Simulation summary

GaAlAs2:Zn (P-4m2, 12.5% of Ga sites, [Zn] = 1.4×10²¹ cm⁻³), ordered alloy phase, periodic dopants in the neutral charge state, lattice vectors of the r2SCAN-relaxed undoped host by r²SCAN (remark: the same calculation in HSE06 missed its lab check) -> change from spin-orbit coupling in the optical effective mass (undoped host with as many holes in rigid bands) 19 %
HfS2(P-3m1):Cl_S 5.56%, 1.7×10²¹ cm⁻³, bulk layered solid, periodic dopant array in the neutral charge state, lattice constrained to that of the undoped solid (r2SCAN+rVV10) by r²SCAN on r²SCAN+rVV10 geometries (remark: the same calculation in HSE06 missed its lab check) -> change from spin-orbit coupling in the optical effective mass (undoped host with as many electrons in rigid bands) 0.0 %